Computed values

Within DFT-r2SCAN, Ba$_2$F$_5$ (0 1 0) in Ibam, No. 72 (top layer half a plane of F, then F and Ba) is found to have a local moment on the fluorine atoms nearest the surface of 0.48 μB.

Within DFT-r2SCAN, Cu$_9$O$_2$(PO$_4$)$_4$(OH)$_2$ (0 1 $\bar{1}$) in P$\bar{1}$, No. 2 (top layer O, then Cu) is found to have a local moment on the copper atoms nearest the surface of 0.58 μB.

TaCo$_4$Ga$_3$ (0 0 1) in I4/mmm, No. 139 (top layer half a plane of Ga, then 2 Co) was studied in DFT-r2SCAN, where its local moment on the cobalt atoms nearest the surface equals 0.84 μB.

Within DFT-r2SCAN, orthorhombic perovskite GdGaO$_3$ (1 1 0) (top layer O, then half a plane of O and Gd) is found to have a local moment on the gadolinium atoms nearest the surface of 6.79 μB.

Within r²SCAN+U, CaMoSiO$_5$ (1 0 0) in C2/c, No. 15 (top layer O, then O and CaMoSiO) is found to have a local moment on the molybdenum atoms nearest the surface of 1.07 μB.

V(PO$_4$)F (1 1 $\bar{1}$) in C2/c, No. 15 (top layer half a plane of O, then P, half a plane of O and 2 O) was studied in r²SCAN+U, where its local moment on the vanadium atoms nearest the surface equals 0.80 μB.

ScZrIn$_2$ (1 0 0) in P4/mmm, No. 123 (top layer half a plane of In, then ScZr) was studied in DFT-r2SCAN, where its local moment on the scandium atoms nearest the surface equals 0.31 μB.

Within DFT-r2SCAN, hexagonal FeGe (10$\bar{1}$0) in P6/mmm, No. 191 (top layer half a plane of FeGe, then Ge) is found to have a local moment on the iron atoms nearest the surface of 2.58 μB.

Within DFT-r2SCAN, the (10-14) surface of NaVSe2 in R-3m (ending in Se over NaV) is found to have a local moment on the vanadium atoms nearest the surface of 1.73 μB.

Within DFT-r2SCAN, CrPd$_5$As (0 0 1) in P4/mmm, No. 123 (top layer half a plane of As, then 2 Pd) is found to have a local moment on the chromium atoms nearest the surface of 3.43 μB.

Within r²SCAN+U, the (10-10) surface of CoCO3 in R-3c (ending in O over CoCO) is found to have a local moment on the cobalt atoms nearest the surface of 2.52 μB.

Within DFT-r2SCAN, the NdFe2Si2(1 0 3) surface in I4/mmm, #139 (Fe-terminated, with Si beneath) (remark: 4f moments left out) is found to have a local moment on the iron atoms nearest the surface of 2.60 μB.

Within r²SCAN+U, Bi$_2$Fe$_2$Ga$_2$O$_9$ (0 1 0) in Pbam, No. 55 (top layer Bi, then 2 O and Ga) is found to have a local moment on the iron atoms nearest the surface of 3.93 μB.

MgMnGe (1 0 1) in P4/nmm, No. 129 (top layer Mg, then Mn) was studied in DFT-r2SCAN, where its local moment on the manganese atoms nearest the surface equals 3.93 μB.

Within r²SCAN+U, inverse spinel NiGa$_2$O$_4$ (0 0 1) in Imma, No. 74 (top layer half a plane of Ga$_2$O$_4$, then Ga) is found to have a local moment on the nickel atoms nearest the surface of 1.68 μB.

Within r²SCAN+rVV10, CsYbS$_2$ (10$\bar{1}$4) in R$\bar{3}$m, No. 166 (top layer S, then CsYb) is found to have a local moment on the ytterbium atoms nearest the surface of 0.73 μB.

FeIn(BO$_3$)$_2$ (2$\bar{1}$$\bar{1}$6) in R$\bar{3}$, No. 148 (top layer O, then B, O, O, O, FeIn and O) was studied in r²SCAN+U, where its local moment on the iron atoms nearest the surface equals 3.84 μB.

Within r²SCAN+U, NiPtF$_6$ (10$\bar{1}$4) in R$\bar{3}$, No. 148 (top layer half a plane of F, then half a plane of F and NiPtF$_2$) is found to have a local moment on the nickel atoms nearest the surface of 1.70 μB.

Within DFT-r2SCAN, 6H-perovskite Ba$_3$CaRu$_2$O$_9$ (0001) (top layer half a plane of Ca, then 3 O) is found to have a local moment on the ruthenium atoms nearest the surface of 1.33 μB.

Fe$_2$CoGe (1 0 0) in F$\bar{4}$3m, No. 216 (top layer half a plane of FeGe, then FeCo) was studied in DFT-r2SCAN, where its local moment on the iron atoms nearest the surface equals 3.07 μB and its local moment on the cobalt atoms nearest the surface equals 1.56 μB.

Within DFT-r2SCAN, Sc$_2$Al (10$\bar{1}$0) in P6$_3$/mmc, No. 194 (top layer ScAl, then 2 Sc) is found to have a local moment on the scandium atoms nearest the surface of 0.00 μB.

Within r²SCAN+U, the (001) surface of SrNi2(PO4)2·2H2O in C2/m (ending in half a plane of Ni over OH) is found to have a local moment on the nickel atoms nearest the surface of 1.69 μB.

Within DFT-r2SCAN, orthorhombic AgF$_2$ (1 0 0) (top layer half a plane of F, then half a plane of Ag, F, half a plane of F and Ag) is found to have a local moment on the silver atoms nearest the surface of 0.52 μB.

SrCo(CO$_3$)$_2$ (1 $\bar{1}$ 1) in P$\bar{1}$, No. 2 (top layer O, then O and SrCoC$_2$O$_2$) was studied in r²SCAN+U, where its local moment on the cobalt atoms nearest the surface equals 2.59 μB.